{"compound": "perfect crystal of L12 Al3Sc", "system": "pulled normal to (210) at 0 K with the lateral lattice held and no shear, in its smallest cell, which allows no slip, tension positive", "method": "DFT (PBEsol)", "σnn(ε = 0%) [GPa]": 0.0, "σnn(ε = 3%) [GPa]": 4.9, "σnn(ε = 6%) [GPa]": 8.7, "σnn(ε = 9%) [GPa]": 10.9, "σnn(ε = 12%) [GPa]": 12.6, "σnn(ε = 15%) [GPa]": 13.9}
{"compound": "substitutional Ta at the Σ5(310)[001] symmetric tilt grain boundary in fcc Cu", "system": "one Ta atom per 0.20 nm² of boundary, pulled along its normal at 0 K with the lateral lattice held, 40-site bicrystal 3.6 Å across at its narrowest with boundaries 12 Å apart, strain counted from the clean bicrystal's length, tension positive", "method": "DFT (PBEsol)", "σnn(ε = 0%) [GPa]": -1.4, "σnn(ε = 3%) [GPa]": 4.6, "σnn(ε = 6%) [GPa]": 9.9, "σnn(ε = 9%) [GPa]": 14.1, "σnn(ε = 12%) [GPa]": 17.3, "σnn(ε = 15%) [GPa]": 19.8}